Simulation summary

HSE06 on r²SCAN geometries gives a Ga atom (bonded to 5 O at 1.85 to 2.12 Å) in a-InGaZnO4 (cooling rate 3 K/ps) (undefected host, quenched structure no. 5) (remark: such values missed their lab check; a learned potential made the glass) a ⁷¹Ga QCC (C_Q) of -8.9 MHz.
HISS predicts that O vacancy near the amorphous HfO2/amorphous InGa3Zn2O8 interface (at a depth of 0.7 Å in amorphous InGa3Zn2O8 from interface 1) (remark: one site in one model; shallow levels aren't counted; a nearby site is lower; a lower state of another sort isn't counted; a lower structure may be missing) has a stable defect charge at EF − EV = 0, with EV that of a-InGa3Zn2O8 of 2 e and a stable defect charge for the Fermi level at the bottom of the conduction band of amorphous InGa3Zn2O8 of 0.00 e.
r²SCAN+rVV10 gives one Al atom on suspended graphene containing a single C vacancy (in its adsorbed configuration) a q_Bader(Al) of 2.22 e, a μ_Al (Hirshfeld) of 0.00 Bohr magnetons, a total spin magnetic moment of 0 Bohr magnetons and a shortest Al-C distance of 1.84 angstrom.
r²SCAN on r²SCAN+rVV10 geometries predicts that an F atom (bonded to N; one of 3 alike) of intact adsorbed NF3 on bare Mo(110) surface (surface coverage 0.89 nm⁻²) (remark: at best metastable, as a reacted form is lower) has a ground-state q_Bader(F) of -0.30 e, a Bader charge of F with the core hole (hole charge included) of 0.11 e, a number of electrons gained by the adsorbate on core-hole formation from Bader analysis, which overestimates the charge transfer of 0.86 and a highest minus lowest initial-state F 1s core-level shift (CLS) among like atoms of 0.10 eV.
r²SCAN-D4/SMD//B3LYP-D4 gives Si(OSiH3)3–CH3 + H3O⁺(aq) (Si–C acid hydrolysis, low-k OSG cluster model) (direct reaction in 1 M etchant without forming an adduct, 3 extra explicit solvent waters) (remark: this method missed its lab check; probably too high, as the hydronium must stay beside the bond) a free energy of activation ΔG_act (25 °C, max. rise from reactants or any prior minimum) of 191.1 kJ mol⁻¹ and a log₁₀(k_TST/s⁻¹) per bond (25 °C, [etchant] = 1 M) of -20.7.
r²SCAN + SOC gives ThCr2Si2-type BaRu2As2 (No. 139) (after r2SCAN structural relaxation) a (ρ₀λ)_a, constant mean free path of 22.9 ×10⁻¹⁶ Ω m², a c-axis ρ₀λ figure of merit in the constant-mean-free-path approximation of 40.1 ×10⁻¹⁶ Ω m² and a resistivity times electron mean free path (same λ for all states, from the directional mean of the conductivity) of 26.8 ×10⁻¹⁶ Ω m².
PBE0-D3(BJ) predicts that the gas-phase reaction Ni(allyl)(hfac) → Ni(allyl) + hfac (hfac: hexafluoroacetylacetonato) has a reactant Ni-O distance to the leaving group of 1.874 angstrom, a cumulative Wiberg-Mayer bond order of the leaving ligand to the remaining fragment of 0.59, a sum of Bader atomic charges over the leaving ligand in the reactant of -0.72 e and a bond snapping energy (electronic, unrelaxed fragments) of 536 kJ mol⁻¹.
scalar-relativistic r²SCAN gives a neutral Mn atom interacting with a neutral Se atom in vacuum (energies in the center-of-mass system, classical scattering by the repulsive branch of the lowest state identified) (remark: not checked against measurements) a momentum-transfer cross section at 100 eV of 3.77 Å², a momentum-transfer cross section at 300 eV of 2.34 Å², a momentum-transfer cross section at 1000 eV of 1.22 Å² and a momentum-transfer cross section at 3000 eV of 0.610 Å².
r2SCAN predicts that the 42 Zn atoms in amorphous In-Ga-Zn-O (In:Ga:Zn = 1:3:6) (undefected host, quenched structure no. 2) (remark: not checked against measurements; a learned potential made the glass) has a one-sigma scatter of initial-state 1s BE shifts among Zn atoms of 0.35 eV, a minimum initial-state Zn 1s binding energy shift relative to the mean of -0.91 eV and a max. initial-state Zn 1s BE shift (vs. the mean of these Zn atoms) of 0.66 eV.
RPBE//rev-vdW-DF2 gives the reaction CH3NCH2* → CH3NCH* + H* on Si-terminated ZrSi2(021) (axes c < a < b) an activation barrier relative to the adsorbed reactant of 0.88 eV and an ETS − E(gas-phase reactant) of 0.06 eV.
binary-encounter-Bethe (BEB) theory on Hartree-Fock orbitals with an ωB97M-V threshold predicts that gaseous NiH2 (name: nickel dihydride) (remark: not checked against measurements; its ionization threshold is unsure; Hartree-Fock's electronic state may differ from DFT's; a ground state's spin is unsure) has a total electron-impact ionization cross section at 70 eV of 4.13 Å², a total electron-impact ionization cross section at 100 eV of 4.02 Å², a total electron-impact ionization cross section at 200 eV of 3.37 Å², a total electron-impact ionization cross section at 500 eV of 2.20 Å² and a total electron-impact ionization cross section at 1000 eV of 1.42 Å².
ωB97M(2)//PBE0-D3(BJ) gives the gas-phase reaction Al(NMe2)2(OH) → Al(NMe2)2 + OH (remark: not checked against measurements) a bond strength as the dissociation enthalpy at T = 298 K of 539.1 kJ mol⁻¹.
transition-state theory on optB88-vdW//r²SCAN+rVV10 gives the reaction Ru(EtCp)(NC4H4) → C11H12NRu* + H* (by C-H scission; Ru(EtCp)(NC4H4) = (ethylcyclopentadienyl)(pyrrolyl)ruthenium) on bare W(110) (1.13 nm² cell, gas at 10 Pa) (remark: r2SCAN+rVV10 missed its lab check on sticking probabilities; with estimated vibrations) a log kb (base 10, backward reaction, s⁻¹) at 250 °C of 5.8 and a log10 of the probability of reaction per gas-surface collision at 250 °C of 0.0.
r2SCAN gives S at the coincidence interface of Mo(110) with Ru(0001) (one solute atom per 1.05 nm², matched at 15:16 surface cells, rotated by 24.7°, Ru strained by 3% and 0.9%) (remark: not checked against measurements; an idealized interface, with no sites tried inside the Ru) an impurity segregation energy at the cleaved Ru surface with respect to a substitutional site in the Mo bulk (negative values favour segregation) of -4.34 eV.
transition-state theory on rev-vdW-DF2//r²SCAN+rVV10 (no better than guessing on published processes) predicts that the initial uptake of tricarbonyl(trimethylenemethane)ruthenium after the inhibitor bis(dimethylamino)dimethylsilane (100 Pa; a full layer wherever it stays) on bare Ru(0001) vs. monoclinic ZrO2(-111) hydroxylated to 4.5 nm⁻² bridging OH (precursor partial pressure 10 Pa) (remark: this method missed its lab check on sticking probabilities; first steps on ideal surfaces, not a film's selectivity; this approach missed its lab check on selectivity; uptake on Ru(0001) may be too high; uptake on ZrO2 may be too low) has a log10[uptake rate on Ru(0001) / uptake rate on ZrO2] at 150 °C of 43.6.
HSE06-D3(BJ)//r²SCAN+rVV10 gives the etch step CH3Cl(g) → CH3 (on 1 O and 1 Sr) + Cl (on 2 Sr) (CH3Cl breaking its C-Cl bond) on bare tetragonal SrTiO3(001), SrO-ended (1.21 nm² cell) (remark: not checked against measurements) an E_ads of the reactant prior to reaction (more negative = stronger binding) of -0.56 eV and a ΔE from the separated reactants to the product of -2.06 eV.